r2SCAN meta-GGA predicts that Sc16Co24NiIr7 (C2/m) has a highest magnetic moment on any atom of 1.64 Bohr magnetons, a magnetisation μ0M of 0.00 T, a magnitude of the spin polarization at the Fermi level of 0.00 % and an energy of the lowest non-ferromagnetic order relative to the ferromagnetic state of -9 meV per magnetic atom.